Computed values

At the LAK on r2SCAN geometries level, an O atom (bonded to 3 In and 1 Ga; 3.02 Å from the defect) at interstitial H (charge +1; as a hydroxyl; nearest metals Zn at 2.5 Å, Ga at 2.6 Å, Zn at 2.6 Å, In at 2.6 Å and In at 2.8 Å) in low-density amorphous InGaZnO₄ (4.75 g/cm³) (remark: such values missed their lab check; a learned potential made the glass) shows a quadrupole coupling C_Q of ¹⁷O of -2.93 MHz. At the transition-state theory on rev-vdW-DF2//r2SCAN+rVV10 level, RuO4 adsorbed on a full inhibitor layer of trimethoxy(phenyl)silane (bound by SiPh(OMe)3 + H* → SiC8H11O2* + CH4O; 2.1 per nm²), less one molecule per cell, on a-SiO₂ (4.1 OH/nm²) (1.45 nm² cell) (remark: not checked against measurements; one patch of a glass that a learned potential made; the reference layer relaxed to a lower form; the slab has a lower form; with estimated vibrations) shows a Arrhenius activation energy of molecular desorption (250 °C) of 0.36 eV, a log10 of the rate constant of molecular desorption in s⁻¹ (150 °C) of 11.1, a log10 of the rate constant of molecular desorption in s⁻¹ (250 °C) of 11.9 and a log10 of the rate constant of molecular desorption in s⁻¹ (350 °C) of 12.5.